r2SCAN gives Al at the coincidence interface of Cu(111) with Al-terminated wurtzite AlN(0001) (most stable site, one solute atom per 0.72 nm², matched at 13:9 surface cells, rotated by 13.9°, AlN strained by -2.2% and -2.2%) (remark: an idealized interface, with no sites tried inside the AlN) a shortest Al-Cu distance from the solute of 2.54 Å, a Bader charge of the Al solute of 1.69 e and a Voronoi volume of the Al solute of 11.9 Å³.
r²SCAN+rVV10 gives Al at the coincidence interface of Cu(111) with two sheets of graphene (most stable site, one solute atom per 0.66 nm², matched at 12:13 surface cells, rotated by 16.1°, graphene strained by -1.5% and -1.5%) (remark: an idealized interface, with no sites tried inside the graphene) a shortest Al-Cu distance from the solute of 2.52 Å, a shortest Al-C distance from the solute of 3.27 Å, a Bader charge of the Al solute of 1.46 e and a Voronoi volume of the Al solute of 14.7 Å³.
r2SCAN gives Al at the Σ7 (111) twist grain boundary in fcc Cu (most stable site, one solute atom per 1.16 nm²) a shortest Al-Cu distance from the solute of 2.50 Å, a Bader charge of the Al solute of 1.70 e and a Voronoi volume of the Al solute of 11.8 Å³.